Computed values

With r2SCAN+rVV10, we obtain for C5H10BrN3O in P-1 a density of states effective mass for electrons of 4.2 m₀, a NC (300 K) of 2.2e+20 per cm³, an energy of the next conduction band above the lowest one of 0.85 eV, a hole effective mass of 10 m₀, a hole density-of-states effective mass of 10 m₀ and an effective density of states in the valence band at 300 K of 8.4e+20 per cm³.
With r²SCAN, we obtain for sodium neptunium technetium nitride (Na3Np2TcN6) in C2/m, #12 a ΔE to next VB (same spin) of 0.32 eV.